Task: estimate the r²SCAN on HSE06 geometries result for interstitial Ru in diamond cubic Si (Fd-3m) (charge +1, spin 1/2, about D2d symmetry, nucleus: Ru with 10 Si at 2.44 to 2.77 Å, part of the defect and with the most spin).
Answer: spin density integrated over the atom's Voronoi cell 0.526 electrons